| crystal | space group | case | functional | remark | result |
|---|---|---|---|---|---|
| V3Rh7 | C2/m | (100) surface, 13.3 Å film | HSE | - | E_vac − E_F 4.25 eV |
| BaPt | P63/mmc | - | optB86b-vdW | doubtful: it includes the strain energy of another functional's geometry | formation energy per atom -0.81 eV/atom |